reaction Ir(acac)3(g) + 3/2 SiH4(g) → Ir(s) + 3/2 SiH3OC(CH3)(CHC(CH3)(O))(g) + 3 C2H4(g) + 3/2 CO2(g), acac: acetylacetonate by ωB97M(2) with measured sublimation enthalpies (remark: the same calculation in ωB97M-V missed its lab check) -> reaction enthalpy at 298 K 0.82 eV
reaction 2 WOCl4(g) + 3 SiH4(g) → W(s) + WO2Cl2(g) + 3 SiCl2(g) + 6 H2(g) by ωB97M(2) with measured sublimation enthalpies (remark: the same calculation in ωB97M-V missed its lab check) -> reaction enthalpy at 298 K 1.10 eV
reaction TiI4(g) + 3/2 Si3H8(g) → TiSi2(s) + SiI4(g) + 3 H2(g) + 3/2 SiH4(g) by CCSD(T) with measured sublimation enthalpies and rev-vdW-DF2's formation energy of the solid -> reaction enthalpy at 298 K -1.16 eV
reaction Mo(acac)3(g) + 3 BH3(g) → Mo(s) + 3 BH2OC(CH3)(CHC(CH3)(O))(g) + 3/2 H2(g), acac: acetylacetonate by ωB97M(2) with measured sublimation enthalpies (remark: the same calculation in ωB97M-V missed its lab check) -> reaction enthalpy at 298 K -4.77 eV
reaction 5 Mo((CH3)3CN)2(N(CH3)2)2(g) + 3 SiHCl3(g) → Mo5Si3(s) + 15/2 CH3C(CH2)CH3(g) + 10 CH3NCH2(g) + 10 HCN(g) + 12 H2(g) + 9 HCl(g) by ωB97M-V with measured sublimation enthalpies and rev-vdW-DF2's formation energy of the solid (remark: this method missed its lab check) -> reaction enthalpy at 298 K 26.67 eV
reaction 1/2 [Cu(Me-amd)]2(g) + 1/2 CH3CH2OH(g) → Cu(s) + HMe-amd(g) + 1/2 CH3CHO(g), HMe-amd: N,N'-dimethylacetamidine, Me-amd: N,N'-dimethylacetamidinate by ωB97M(2) with measured sublimation enthalpies (remark: the same calculation in ωB97M-V missed its lab check) -> reaction enthalpy at 298 K 0.09 eV
reaction Ru(chd)(CO)3(g) + 3 H2O(g) → Ru(s) + C6H6(g) + 3 CO2(g) + 4 H2(g), chd: 1,3-cyclohexadiene by ωB97M-V with measured sublimation enthalpies (remark: this method missed its lab check) -> reaction enthalpy at 298 K -0.19 eV